Calculated properties

formula; case; theory; remark; result
Sr2ZrO4 in the Ruddlesden-Popper structure; P42/ncm phase, no external stress; r2SCAN+rVV10; not checked against measurements; "mean Sr–X distance (X = bonded atom) 2.614 Å; shortest Sr–X bond (X = any bonded atom) 2.400 Å; Sr effective coordination number 6.3; maximum Sr displacement from the ideal position 0.14 Å; mean Zr–X distance (X = bonded atom) 2.090 Å; shortest Zr–X bond (X = any bonded atom) 2.070 Å"
perovskite-structured SrTiO3; (111) epitaxial film at a biaxial misfit strain of 0%, R3c phase; r2SCAN+rVV10; "not checked against measurements; its symmetry isn't settled"; "mean Sr–X distance (X = bonded atom) 2.743 Å; shortest Sr–X bond (X = any bonded atom) 2.647 Å; Sr effective coordination number 11.7; maximum Sr displacement from the ideal position 0.04 Å; mean Ti–X distance (X = bonded atom) 1.948 Å; shortest Ti–X bond (X = any bonded atom) 1.918 Å"
perovskite cell of 8 SrTiO3 units with 7 of its titanium atoms replaced by hafnium; P-1, one SQS, σij = 0; r2SCAN+rVV10; not checked against measurements; "mean Sr–X distance (X = bonded atom) 2.700 Å; shortest Sr–X bond (X = any bonded atom) 2.498 Å; Sr effective coordination number 8.6; maximum Sr displacement from the ideal position 0.17 Å; mean Hf–X distance (X = bonded atom) 2.073 Å; shortest Hf–X bond (X = any bonded atom) 2.058 Å"
perovskite-structured SrHfO3; (111) epitaxial film at a biaxial misfit strain of -2%, P21/c phase; r2SCAN+rVV10; not checked against measurements; "mean Sr–X distance (X = bonded atom) 2.643 Å; shortest Sr–X bond (X = any bonded atom) 2.475 Å; Sr effective coordination number 7.9; maximum Sr displacement from the ideal position 0.19 Å; mean Hf–X distance (X = bonded atom) 2.066 Å; shortest Hf–X bond (X = any bonded atom) 2.059 Å"
SrHfO3 perovskite (2 Sc_Hf + 1 O vacancy per 8 f.u.); cell relaxed to zero stress, most favorable configuration found, in space group Pm; r2SCAN+rVV10; not checked against measurements; "mean Sr–X distance (X = bonded atom) 2.687 Å; shortest Sr–X bond (X = any bonded atom) 2.498 Å; Sr effective coordination number 7.9; maximum Sr displacement from the ideal position 0.19 Å; mean Hf–X distance (X = bonded atom) 2.077 Å; shortest Hf–X bond (X = any bonded atom) 2.056 Å"
Ruddlesden-Popper Sr3Ti2O7; (001) film at -0.5% biaxial strain, space group I4/mmm; r2SCAN+rVV10; not checked against measurements; "mean Sr–X distance (X = bonded atom) 2.685 Å; shortest Sr–X bond (X = any bonded atom) 2.477 Å; Sr effective coordination number 9.8; maximum Sr displacement from the ideal position 0.02 Å; mean Ti–X distance (X = bonded atom) 1.947 Å; shortest Ti–X bond (X = any bonded atom) 1.936 Å"
perovskite SrTiO3 with 1 La for Sr and 1 Al for Ti in 4 formula units; lowest arrangement found, (001) film at 0% biaxial strain, space group P1; r2SCAN+rVV10; "not checked against measurements; for one orientation of the dopants"; "mean Sr–X distance (X = bonded atom) 2.717 Å; shortest Sr–X bond (X = any bonded atom) 2.594 Å; Sr effective coordination number 11.3; maximum Sr displacement from the ideal position 0.08 Å; mean La–X distance (X = bonded atom) 2.672 Å; shortest La–X bond (X = any bonded atom) 2.551 Å"
perovskite-structured SrSnO3; (001) epitaxial film at a biaxial misfit strain of -3%, I4/mcm phase; r2SCAN+rVV10; not checked against measurements; "mean Sr–X distance (X = bonded atom) 2.680 Å; shortest Sr–X bond (X = any bonded atom) 2.562 Å; Sr effective coordination number 8.9; maximum Sr displacement from the ideal position 0.00 Å; mean Sn–X distance (X = bonded atom) 2.034 Å; shortest Sn–X bond (X = any bonded atom) 2.014 Å"